Calculated properties

[RPBE] Cu at the Σ5 (310)[001] symmetric tilt grain boundary in fcc Ir, one solute atom per 0.94 nm² (remark: the same calculation in r2SCAN missed its lab check): minimum segregation energy over all sites, relative to a substitutional site in bulk Ir (negative if bound) = -0.28 eV